DFT results

Calculations on a substitutional chlorine impurity (Cl_O) in an amorphous oxide of In and Ga in the atomic ratio 1:2 (mean across sites) with HSE06 (relaxed in HSE06) + transition-state theory with r2SCAN prefactors (remark: a learned potential made the glass; not checked against measurements; a lower hop is often missed; one hop doesn't show how mobile it is) yield a log10 of the lowest-barrier hop's rate per second (charge +1, Cl moves to another place, at 100 °C) of -12.7, a log10 of the lowest-barrier hop's rate per second (charge +1, Cl moves to another place, at 250 °C) of -5.2 and a log10 of the lowest-barrier hop's rate per second (charge +1, Cl moves to another place, at 400 °C) of -1.0.

Calculations on F interstitial in amorphous In-Ga-Zn-O (In:Ga:Zn = 1:2:1) (mean across sites) with DD-PBE0 + transition-state theory with r2SCAN prefactors (remark: a learned potential made the glass; not checked against measurements; a lower hop is often missed; one hop doesn't show how mobile it is) yield a log10 of the lowest-barrier hop's rate per second (charge -1, F moves to another place, at 100 °C) of 0.1, a log10 of the lowest-barrier hop's rate per second (charge -1, F moves to another place, at 250 °C) of 3.7 and a log10 of the lowest-barrier hop's rate per second (charge -1, F moves to another place, at 400 °C) of 5.7.

Calculations on an O vacancy holding two H in amorphous Ga-Zn oxide (Ga:Zn = 5:1) (mean over sites) with HSE06 (relaxed in HSE06) + transition-state theory with r2SCAN prefactors (remark: a learned potential made the glass; not checked against measurements) yield a log10 of the lowest-barrier hop's rate per second (charge 0, from two H on metals to H2, at 100 °C) of -5.0, a log10 of the lowest-barrier hop's rate per second (charge 0, from two H on metals to H2, at 250 °C) of 0.2 and a log10 of the lowest-barrier hop's rate per second (charge 0, from two H on metals to H2, at 400 °C) of 3.1.

Calculations on H interstitial in amorphous Ga-Sn-Zn-O (Ga:Sn:Zn = 1:2:4) (mean across sites) with DD-PBE0 + transition-state theory with r2SCAN prefactors (remark: a learned potential made the glass; not checked against measurements) yield a log10 of the lowest-barrier hop's rate per second (charge +1, the proton moves to another O, at 100 °C) of 4.1, a log10 of the lowest-barrier hop's rate per second (charge +1, the proton moves to another O, at 250 °C) of 6.6 and a log10 of the lowest-barrier hop's rate per second (charge +1, the proton moves to another O, at 400 °C) of 8.1.

Calculations on F interstitial in an amorphous In-Zn mixed oxide (In:Zn = 1:1 by moles of metal) (mean across sites) with r2SCAN + transition-state theory (remark: a learned potential made the glass; not checked against measurements; a lower hop is often missed; one hop doesn't show how mobile it is; leaves out hops that are too fast for the theory, which lowers the mean) yield a log10 of the lowest-barrier hop's rate per second (charge -1, F moves to another place, at 100 °C) of -1.3, a log10 of the lowest-barrier hop's rate per second (charge -1, F moves to another place, at 250 °C) of 2.7 and a log10 of the lowest-barrier hop's rate per second (charge -1, F moves to another place, at 400 °C) of 4.9.

With HSE06 (relaxed in HSE06) + transition-state theory with r2SCAN prefactors, we obtain for interstitial H in amorphous In-Sn-Zn oxide (In:Sn:Zn = 1:1:1) (mean over sites) (remark: a learned potential made the glass; not checked against measurements; in r2SCAN it would probably ionise first at some sites; a larger cell would probably lower r2SCAN's barrier at some sites) a log10 of the lowest-barrier hop's rate per second (charge -1, H moves among the metals, at 100 °C) of 0.6, a log10 of the lowest-barrier hop's rate per second (charge -1, H moves among the metals, at 250 °C) of 4.2 and a log10 of the lowest-barrier hop's rate per second (charge -1, H moves among the metals, at 400 °C) of 6.3.

Calculations on a N2 molecule at an interstitial site in amorphous InGaZnO with an In:Ga:Zn ratio of 5:1:6 (averaged over sites lining the voids) with r2SCAN + transition-state theory (remark: a learned potential made the glass; not checked against measurements; a lower hop is often missed; one hop doesn't show how mobile it is) yield a log10 of the lowest-barrier hop's rate per second (charge 0, N2 moves to another place, at 100 °C) of -10.0, a log10 of the lowest-barrier hop's rate per second (charge 0, N2 moves to another place, at 250 °C) of -3.4 and a log10 of the lowest-barrier hop's rate per second (charge 0, N2 moves to another place, at 400 °C) of 0.2.

With HSE06 + transition-state theory with r2SCAN prefactors, we obtain for a N2 molecule at an interstitial site in amorphous InGaZnO with an In:Ga:Zn ratio of 1:1:2 (averaged over sites lining the voids) (remark: a learned potential made the glass; not checked against measurements; a lower hop is often missed; one hop doesn't show how mobile it is) a log10 of the lowest-barrier hop's rate per second (charge 0, N2 moves to another place, at 100 °C) of -14.0, a log10 of the lowest-barrier hop's rate per second (charge 0, N2 moves to another place, at 250 °C) of -6.3 and a log10 of the lowest-barrier hop's rate per second (charge 0, N2 moves to another place, at 400 °C) of -2.1.

With HSE06 + transition-state theory with r2SCAN prefactors, we obtain for interstitial F in amorphous In-Ga-Zn oxide (In:Ga:Zn = 2:2:1) (mean over sites) (remark: a learned potential made the glass; not checked against measurements; a lower hop is often missed; one hop doesn't show how mobile it is) a log10 of the lowest-barrier hop's rate per second (charge -1, F moves to another place, at 100 °C) of 1.1, a log10 of the lowest-barrier hop's rate per second (charge -1, F moves to another place, at 250 °C) of 4.4 and a log10 of the lowest-barrier hop's rate per second (charge -1, F moves to another place, at 400 °C) of 6.3.

With HISS + transition-state theory with r2SCAN prefactors, we obtain for an interstitial N2 molecule in amorphous In-Ga-Zn oxide (In:Ga:Zn = 1:3:2) (mean over sites beside voids) (remark: a learned potential made the glass; not checked against measurements; a lower hop is often missed; one hop doesn't show how mobile it is) a log10 of the lowest-barrier hop's rate per second (charge 0, N2 moves to another place, at 100 °C) of -14.7, a log10 of the lowest-barrier hop's rate per second (charge 0, N2 moves to another place, at 250 °C) of -6.8 and a log10 of the lowest-barrier hop's rate per second (charge 0, N2 moves to another place, at 400 °C) of -2.5.

Calculations on F interstitial in an amorphous Ga-Zn mixed oxide (Ga:Zn = 1:5 by moles of metal) (mean across sites) with HSE06 + transition-state theory with r2SCAN prefactors (remark: a learned potential made the glass; not checked against measurements; a lower hop is often missed; one hop doesn't show how mobile it is) yield a log10 of the lowest-barrier hop's rate per second (charge -1, F moves to another place, at 100 °C) of 1.7, a log10 of the lowest-barrier hop's rate per second (charge -1, F moves to another place, at 250 °C) of 4.8 and a log10 of the lowest-barrier hop's rate per second (charge -1, F moves to another place, at 400 °C) of 6.6.

With r2SCAN + transition-state theory, we obtain for Cl interstitial defect in a low-density amorphous InGaZnO4 network (4.75 g cm⁻³) (mean across sites) (remark: a learned potential made the glass; not checked against measurements; a lower hop is often missed; one hop doesn't show how mobile it is) a log10 of the lowest-barrier hop's rate per second (charge -1, Cl moves to another place, at 100 °C) of 1.9, a log10 of the lowest-barrier hop's rate per second (charge -1, Cl moves to another place, at 250 °C) of 4.8 and a log10 of the lowest-barrier hop's rate per second (charge -1, Cl moves to another place, at 400 °C) of 6.5.

With HISS + transition-state theory with r2SCAN prefactors, we obtain for H interstitial in amorphous In-W-Zn-O (In:W:Zn = 3:1:2) (mean across sites) (remark: a learned potential made the glass; not checked against measurements; in r2SCAN it would probably ionise first at some sites) a log10 of the lowest-barrier hop's rate per second (charge -1, H moves among the metals, at 100 °C) of 0.3, a log10 of the lowest-barrier hop's rate per second (charge -1, H moves among the metals, at 250 °C) of 4.0 and a log10 of the lowest-barrier hop's rate per second (charge -1, H moves among the metals, at 400 °C) of 6.0.

Calculations on O interstitial in an amorphous In-Ga mixed oxide (In:Ga = 3:1 by moles of metal) (mean across sites) with HSE06 (relaxed in HSE06) + transition-state theory with r2SCAN prefactors (remark: a learned potential made the glass; not checked against measurements; it may sooner change its charge at most sites; a lower hop is often missed) yield a log10 of the lowest-barrier hop's rate per second (charge 0, the O-O bond passes to another pair of O, at 100 °C) of -6.0, a log10 of the lowest-barrier hop's rate per second (charge 0, the O-O bond passes to another pair of O, at 250 °C) of -0.4 and a log10 of the lowest-barrier hop's rate per second (charge 0, the O-O bond passes to another pair of O, at 400 °C) of 2.6.

With HISS + transition-state theory with r2SCAN prefactors, we obtain for H interstitial in an amorphous In-Ga mixed oxide (In:Ga = 1:5 by moles of metal) (mean across sites) (remark: a learned potential made the glass; not checked against measurements; in r2SCAN it would probably ionise first at some sites) a log10 of the lowest-barrier hop's rate per second (charge -1, H moves among the metals, at 100 °C) of 1.2.

With HISS + transition-state theory with r2SCAN prefactors, we obtain for F occupying the oxygen site in amorphous 3:1:1 In-Ga-Zn oxide (mean across sites) (remark: a learned potential made the glass; not checked against measurements; a lower hop is often missed; one hop doesn't show how mobile it is) a log10 of the lowest-barrier hop's rate per second (charge +1, F moves to another place, at 100 °C) of -6.7, a log10 of the lowest-barrier hop's rate per second (charge +1, F moves to another place, at 250 °C) of -1.1 and a log10 of the lowest-barrier hop's rate per second (charge +1, F moves to another place, at 400 °C) of 2.0.

With r2SCAN + transition-state theory, we obtain for O vacancy in a-Ga2O3 (mean across sites) (remark: a learned potential made the glass; not checked against measurements) a log10 of the lowest-barrier hop's rate per second (charge +2, the vacancy moves, at 100 °C) of 4.6, a log10 of the lowest-barrier hop's rate per second (charge +2, the vacancy moves, at 250 °C) of 7.0 and a log10 of the lowest-barrier hop's rate per second (charge +2, the vacancy moves, at 400 °C) of 8.2.